First-principles data

Formula & Space group & Case & Method & Remark & Result \\
\hline
AuCuBr6 & No. 148 & - & PBEsol+DMFT & - & largest lasting moment of a d shell in the paramagnet 0.004 μB; largest instantaneous moment of a d shell 0.239 μB \\
Co3PdTe8 & C2/m & - & PBEsol+DMFT & - & largest lasting moment of a d shell in the paramagnet 0.078 μB; largest instantaneous moment of a d shell 1.321 μB; mass enhancement of the quasiparticles 1.106 \\
trinickel silicide (Ni3Si) & No. 225 & with the lattice vectors of Mn3Si & PBEsol+DMFT & - & largest lasting moment of a d shell in the paramagnet 0.118 μB; largest instantaneous moment of a d shell 1.000 μB; mass enhancement of the quasiparticles 1.443 \\
ZrWCoSi2 & I-4m2 & +3% biaxial strain in the (001) plane & PBEsol+DMFT & - & largest lasting moment of a d shell in the paramagnet 0.451 μB; largest instantaneous moment of a d shell 1.471 μB; mass enhancement of the quasiparticles 1.350 \\
Co4NiAg3 & No. 166 & - & PBEsol+DMFT & - & largest lasting moment of a d shell in the paramagnet 1.497 μB; largest instantaneous moment of a d shell 1.817 μB; mass enhancement of the quasiparticles 5.520 \\
Mn3Fe3PtCo & P4mm & - & PBEsol+DMFT & - & largest lasting moment of a d shell in the paramagnet 3.506 μB; largest instantaneous moment of a d shell 3.682 μB \\
Fe7Al & No. 139 & under biaxial strain of +1.2% in the (001) plane & PBEsol+DMFT & - & largest lasting moment of a d shell in the paramagnet 2.218 μB; largest instantaneous moment of a d shell 2.546 μB \\
BaScRhO6 & P312 & - & PBEsol+DMFT & - & largest lasting moment of a d shell in the paramagnet 0.624 μB; largest instantaneous moment of a d shell 1.665 μB \\
Fe4Ir3Ni & I4/mmm & - & PBEsol+DMFT & not the ground state & largest lasting moment of a d shell in the paramagnet 1.353 μB; largest instantaneous moment of a d shell 2.211 μB; mass enhancement of the quasiparticles 2.550 \\
Ba3Ta2CrO9 & No. 164 & -2% uniaxial deformation along [0001] & PBEsol+DMFT & - & largest lasting moment of a d shell in the paramagnet 2.772 μB; largest instantaneous moment of a d shell 2.933 μB \\
Y3CoAl3Si2 & No. 189 & - & PBEsol+DMFT & - & largest lasting moment of a d shell in the paramagnet 0.095 μB; largest instantaneous moment of a d shell 1.410 μB; mass enhancement of the quasiparticles 1.097 \\
HfTi2Se6 & No. 12 & under biaxial strain of -1.6% in the (001) plane & PBEsol+DMFT & - & largest lasting moment of a d shell in the paramagnet 0.072 μB; largest instantaneous moment of a d shell 1.476 μB; mass enhancement of the quasiparticles 1.112 \\
Mn2AgSnTe4 & No. 121 & with the lattice vectors of Mn2AgSnSe4 & PBEsol+DMFT & - & largest lasting moment of a d shell in the paramagnet 3.814 μB; largest instantaneous moment of a d shell 3.904 μB \\
ScTi5N6 & No. 12 & at 4 gigapascals & PBEsol+DMFT & - & largest lasting moment of a d shell in the paramagnet 0.099 μB; largest instantaneous moment of a d shell 1.424 μB; mass enhancement of the quasiparticles 1.171 \\
TaMoAsP & No. 44 & +1.5% uniaxial deformation along [100] & PBEsol+DMFT & - & largest lasting moment of a d shell in the paramagnet 0.071 μB; largest instantaneous moment of a d shell 1.740 μB; mass enhancement of the quasiparticles 1.052 \\
TiRuFe2 & No. 123 & - & PBEsol+DMFT & not the ground state & largest lasting moment of a d shell in the paramagnet 1.460 μB; largest instantaneous moment of a d shell 2.197 μB; mass enhancement of the quasiparticles 2.914 \\
Ni5Co2Sn & I4/mmm & at 2.5 GPa & PBEsol+DMFT & - & largest lasting moment of a d shell in the paramagnet 1.144 μB; largest instantaneous moment of a d shell 1.708 μB; mass enhancement of the quasiparticles 2.470 \\
ErCoC & No. 131 & +0.8% uniaxial deformation along [100] & PBEsol+DMFT & - & largest lasting moment of a d shell in the paramagnet 0.623 μB; largest instantaneous moment of a d shell 1.541 μB; mass enhancement of the quasiparticles 2.108 \\
RuCoPbO6 & P312 & -0.75% uniaxial strain along [0001] & PBEsol+DMFT & - & largest lasting moment of a d shell in the paramagnet 1.233 μB; largest instantaneous moment of a d shell 2.015 μB \\
Zr2FeRh & No. 65 & - & PBEsol+DMFT & - & largest lasting moment of a d shell in the paramagnet 0.725 μB; largest instantaneous moment of a d shell 1.852 μB; mass enhancement of the quasiparticles 1.705 \\
Na2TlFeO4 & No. 10 & - & PBEsol+DMFT & - & largest lasting moment of a d shell in the paramagnet 4.747 μB; largest instantaneous moment of a d shell 4.770 μB \\
La4Ni8AgPdSb6 & No. 121 & - & PBEsol+DMFT & - & largest lasting moment of a d shell in the paramagnet 0.084 μB; largest instantaneous moment of a d shell 0.965 μB; mass enhancement of the quasiparticles 1.284 \\
β-MnO2 & P42/mnm & - & PBEsol+DMFT & - & largest lasting moment of a d shell in the paramagnet 2.897 μB; largest instantaneous moment of a d shell 3.102 μB \\
Sc4IrCoPd2 & No. 166 & - & PBEsol+DMFT & - & largest lasting moment of a d shell in the paramagnet 0.218 μB; largest instantaneous moment of a d shell 1.432 μB; mass enhancement of the quasiparticles 1.110 \\